We ran HSE06 hybrid DFT on palladium incorporated on the gallium sublattice (Pd_Ga) in zinc blende GaAs (q = 0, S = 3/2, approximately T_d symmetry) (remark: the ground state is unsure) and found that its combined contribution of all arsenic atoms to the net spin magnetisation is 1.72 electrons, its combined contribution of all gallium atoms to the net spin magnetisation is 0.40 electrons and its combined contribution of all palladium atoms to the net spin magnetisation is 0.88 electrons.

We ran PBEsol on HSE06 geometries on the arsenic–iron complex (As_N–Fe_Ga) in wurtzite GaN in P63mc, no. 186 (charge q = +1, electron spin 2, symmetry ≈ C_3v) (remark: may be spin-contaminated) and found that its combined contribution of all arsenic atoms to the net spin magnetisation is -0.05 electrons, its combined contribution of all iron atoms to the net spin magnetisation is 3.13 electrons, its combined contribution of all gallium atoms to the net spin magnetisation is 0.18 electrons and its combined contribution of all nitrogen atoms to the net spin magnetisation is 0.74 electrons.

When the arsenic–hydrogen complex (As_Ge–H_i) in rutile GeO2 in P42/mnm, no. 136 (q = +1, S = 1/2, approximately C1 symmetry) is calculated with PBEsol on HSE06 geometries (remark: this charge is never the stable one), the combined contribution of all arsenic atoms to the net spin magnetisation is 0.27 electrons, the combined contribution of all germanium atoms to the net spin magnetisation is 0.09 electrons, the combined contribution of all hydrogen atoms to the net spin magnetisation is 0.00 electrons and the combined contribution of all oxygen atoms to the net spin magnetisation is 0.64 electrons.

We ran DD-PBE0 on HSE06 geometries on the arsenic–carbon complex (As_C–C_i) in C in Fd-3m, no. 227 (0 charge state, S = 1/2, symmetry close to Cs) (remark: its atoms moved far from the named sites) and found that its combined contribution of all arsenic atoms to the net spin magnetisation is 0.00 electrons and its combined contribution of all carbon atoms to the net spin magnetisation is 1.00 electrons.

We ran PBEsol on HSE06 geometries on As on Si's site next to Mg on Si's site in 4H-SiC in P63mc (4H polytype, charge +1, spin 1, on the hexagonal site of Si and the quasi-cubic site of Si, about Cs symmetry) and found that its combined contribution of all arsenic atoms to the net spin magnetisation is 0.00 electrons, its combined contribution of all carbon atoms to the net spin magnetisation is 1.78 electrons, its combined contribution of all magnesium atoms to the net spin magnetisation is 0.08 electrons and its combined contribution of all silicon atoms to the net spin magnetisation is 0.13 electrons.